First-principles data

formula	space group	system	functional	remark	result
SrMgSb	I4/mmm, No. 139	-	PET-OMat-S (machine-learned potential)	without LO-TO splitting	highest zone-center phonon frequency 214 cm⁻¹
Ba2Sr2Ti2Te3Se5	P1, No. 1	-	HSE06	-	highest zone-centre vibration of the computed cell 374.7 cm⁻¹
Fr2Na3BrCl4	Cm, No. 8	-	r2SCAN	-	mean distance from Br to its 2 nearest neighbours 2.821 Å; mean distance from Cl to its 2 nearest neighbours 2.810 Å
NiPtAu8	P4/m	-	PBEsol	-	transverse speed of sound in a polycrystal 1.322 km/s; elastic Debye temperature 176.8 K
Cd4SnTe5	R-3m, No. 166	-	PBEsol	-	volume 27.7 Å³ per atom
Rh3Ru	Pm-3m, No. 221	lattice fixed to that of Rh3Co	PBEsol	-	density of states within about 0.2 eV of the Fermi level 1.095 states/eV per atom; mean Fermi velocity 5.563 10⁵ m/s
Ga3Al2NSb4	R3m	-	r2SCAN	-	lowest optical phonon at the zone centre (negative if imaginary) -99.77 cm⁻¹
CdNbIr2	P4/mmm, No. 123	-	r2SCAN	-	density 14.89 g/cm³; mean distance to the nearest neighbour 2.762 Å; lattice constant a 2.972 Å; lattice constant c 7.446 Å; mean distance from the Ir site to its 12 nearest neighbours 2.863 Å
Cu2ZrP2	P-3m1, No. 164	uniaxial strain ∥ [0001]: +4.5%	HSE06	-	density of states within about 0.2 eV of the Fermi level 0.106 states/eV per atom; energy relative to the unstrained cell 17.93 meV/atom; uniaxial stress, positive in tension 7.972 GPa
MoWNi8	P4/m	-	LDA	-	density of states within about 0.4 eV of the Fermi level 1.011 states/eV per atom
Ba3MgTe4	Pm-3m, No. 221	-	WC	-	volume 39.1 Å³ per atom
Na2GeMoN4	I-4, No. 82	uniaxial strain ∥ [001]: +1.6%	r2SCAN+D3(BJ)-ATM	-	lowest optical phonon at the zone centre (negative if imaginary) 136.8 cm⁻¹; mean electronic relative permittivity 5.208; long-wavelength refractive index (mean over directions) 2.282; birefringence (extraordinary less ordinary index) 0.046
BaCaOS	P6_3mc, No. 186	-	r2SCAN	-	computed smallest direct gap 3.971 eV
Ba3La4O9	R32, No. 155	-	SevenNet-l3i5 (machine-learned potential)	-	volume 20.1 Å³ per atom
macedonite (PbTiO3)	-	applied [001]–[100] shear of +1.5%	r2SCAN	-	energy relative to the unstrained cell 0.479 meV/atom; shear stress 0.774 GPa
KNaLi2Be4SbP3	Cm, No. 8	-	r2SCAN	-	formation energy -0.48 eV per atom
NaLiSe	P42/mmc	-	PET-MAD-S 1.6 (machine-learned potential)	-	bulk modulus 29 GPa
CdHfN2	I4_1/amd, No. 141	-	LDA	-	volume 12.3 Å³ per atom
MoN2F4	P-1	at 2 GPa	N12-SX	-	largest spin moment on one atom 1.739 μB
PtGe2	Pnnm, No. 58	lattice fixed to that of PtSi2	r2SCAN	-	electron-phonon coupling constant λ 0.434; electrons' mean free path at 300 K 8.235 nm
BaMgS2O8	R-3, No. 148	under biaxial strain of +1.2% in the (10-10) plane	PBEsol	-	static dielectric constant 8.7
ZrAuAg2	I4/mmm, No. 139	-	optB88-vdW	-	volume 18.5 Å³ per atom
Au6Pd	P4/mmm, No. 123	-	r2SCAN+rVV10	-	density of states within about 0.2 eV of the Fermi level 0.278 states/eV per atom
Y3PdHg2	P-3m1, No. 164	-	HSE06	-	density of states within about 0.2 eV of the Fermi level 0.426 states/eV per atom; shear modulus (Hill average) 33.93 GPa; Young's modulus (Hill average) 88.68 GPa; elastic constant C11 121.5 GPa; elastic constant C12 58.28 GPa; elastic constant C13 48.59 GPa
HfZrTiS2Se4	Cm	-	optPBE-vdW	-	formation energy -1.42 eV per atom
In2LuAlSe2S4	P1, No. 1	-	r2SCAN+SOC	-	formation energy -1.17 eV per atom
Ga2AlN2Sb	Cm, No. 8	-	PBEsol	-	formation energy -0.35 eV per atom
ZrInAl2	P4/mmm, No. 123	-	LDA	-	density of states within about 0.2 eV of the Fermi level 0.514 states/eV per atom
TiW2CN2	Amm2, No. 38	-	PBEsol	-	volume 10.0 Å³ per atom
MgHgS2	Cm	-	PET-MAD-S 1.6 (machine-learned potential)	-	formation energy -0.92 eV per atom
YTaN2	R-3m, No. 166	-	SG4	-	volume 11.9 Å³ per atom
LiSrAs	P6_3/mmc, No. 194	-	PBEsol	-	extinction coefficient at 193 nm 1.935